Task: estimate the DFT (r2SCAN) result for Ti-site Pb (PbTi) (site 1 of 2) in Zr<sub>4</sub>Ti<sub>4</sub>N<sub>5</sub> (zirconium titanium nitride) in P-4m2, tetragonal (1 of 8 replaced).
Answer: length of lattice vector c 9.091 angstrom, average distance from the dopant site to its 3 nearest neighbors 2.737 angstrom and volume change per atom 2.641 %

Q: What does DFT-PBEsol give for Sc-site Mg (MgSc) (site 1 of 2) in YSc<sub>2</sub>InN<sub>4</sub> (yttrium scandium indium nitride) in R3m, rhombohedral (biaxial ε<sub>∥</sub> = -2.4% on (0001), 25% Mg) (remark: doubtful)?
A: The length of lattice vector c is 32.02 angstrom.

Q: What does r2SCAN+D3(BJ) give for Te-site I (ITe) (next to 3 Pt) in HfPt<sub>3</sub>Se<sub>4</sub>Te<sub>4</sub> in P3, trigonal (1 of 12 replaced) (remark: doubtful)?
A: The length of lattice vector c is 5.832 angstrom, the average distance from the dopant site to its 3 nearest neighbors is 2.706 angstrom and the volume change per atom is 0.128 %.

Task: estimate the DFT-PBE result for O-site N (NO) (2-fold site) in Au<sub>2</sub>O<sub>3</sub> (gold oxide) in Fdd2, orthorhombic (dopant: N, 16.7%).
Answer: length of lattice vector c 4.056 angstrom and volume change per atom 1.475 %